Calculated properties

Compound & Space group & System & Theory & Result \\
\hline
USbTe & P4/nmm & neutral Sb on the Te site (Sb$_{Te}$), 24-site supercell & DFT-PBEsol & density of states within about 0.4 eV of the Fermi level 2.152 states/eV per atom; spin polarisation near the Fermi level 85.16 %; net spin moment of the cell 19.41 μB; largest spin moment on one atom 2.267 μB \\
Nb$_{3}$W$_{2}$Mo & P4mm & neutral Mo on the Nb site (Mo$_{Nb}$) (next to 4 Mo and 4 W), 24-site supercell & DFT-PBEsol & density of states within about 0.4 eV of the Fermi level 0.613 states/eV per atom \\
Eu2ZnIn3 & Cm & - & DFT-r2SCAN & density of states within about 0.4 eV of the Fermi level 1.920 states/eV per atom; spin polarisation near the Fermi level 82.65 %; largest spin moment on one atom 6.926 μB; energy of mixing from EuIn2 and EuZn2 in the Imma structure -19.90 meV/atom \\
ordered Al$_{2}$Ge$_{0.5}$Si$_{0.5}$O$_{5}$ & Amm2 & neutral H interstitial (H$_{i}$), 48-site supercell & DFT-PBEsol & computed widest gap near the Fermi level 3.721 eV; computed gap between filled and empty levels 0.000 eV \\